According to DFT-PBEsol, FeCo2Sn (P4/mmm) has a cell parameter a of 4.058 Å, a cell parameter along the c axis of 3.125 Å, a density ρ of 9.435 g/cc and a mean nearest-neighbour distance of 2.561 Å.